DFT results

gaseous [AlI3]2, name: aluminium triiodide dimer by binary-encounter-Bethe (BEB) theory on Hartree-Fock orbitals with an ωB97M-V threshold (remark: not checked against measurements) → Maxwellian electron-impact ionization rate coefficient at T_e = 2 eV 1.5e-15 m³/s, Maxwellian electron-impact ionization rate coefficient at T_e = 3 eV 1.2e-14 m³/s, Maxwellian electron-impact ionization rate coefficient at T_e = 5 eV 6.8e-14 m³/s, Maxwellian electron-impact ionization rate coefficient at T_e = 10 eV 3e-13 m³/s